Computed values

Within r²SCAN, SnRuY (Pnma, no. 62) is found to have a d_NN(Ru–Sn) of 2.69 angstrom and a d_NN(Y–Ru) of 2.91 angstrom.
Li2PaTaO6 (P21/c) was studied in r²SCAN, where its d_NN(Li–O) equals 1.95 angstrom, its d_NN(Ta–O) equals 1.99 angstrom and its d_NN(Pa–O) equals 2.17 angstrom.
SrIrAl (Pbcm) was studied in r²SCAN, where its d_NN(Ir–Al) equals 2.49 angstrom and its d_NN(Sr–Ir) equals 3.11 angstrom.
Fe2Ta (Fd-3m, no. 227) was studied in r²SCAN, where its NN Fe–Fe separation equals 2.42 angstrom and its d_NN(Ta–Fe) equals 2.84 angstrom.